Calculated properties

Compound & Space group & Case & Method & Result \\
\hline
rhombohedral GaBAs$_{2}$ & R3m, #160 & at a pressure of 7.5 GPa & HSE06 & lowest ω$_{opt}$(Γ) (< 0 if imaginary) 85.92 cm-1 \\
wurtzite CdS & P63mc & +2% uniaxial strain along [11-20], other dimensions held & vdW-DF-C09 & energy relative to the unstrained structure 2.502 meV per atom; uniaxial stress (tension positive) 1.581 GPa \\
orthorhombic ZnAu$_{2}$SiS$_{4}$ & Pmn2$_{1}$, #31 & -2.4% equibiaxial strain in (001) & r2SCAN0 & computed VBM–CBM gap 3.36 eV \\
Ga3AlPBiAs2 & Pm & - & PBEsol & bulk modulus B$_{0}$ 64 GPa \\